| formula | space group | method | frequency of the lowest Γ-point optical mode (negative values denote imaginary frequencies) [cm^-1] |
|---|---|---|---|
| magnesium cadmium zinc oxide (MgCd₂Zn₂O₅) | #160 | HSE06 | 37.72 |